DFT results

formula	case	theory	shortest nonbonded distance from adsorbate Cl to surface S [Å]	largest change in Sn-Cl bond length on adsorption [Å]
SnCl₄ on freestanding 1L-MoS₂	coverage 0.72 per nm², intact	r2SCAN+rVV10	3.58	0.002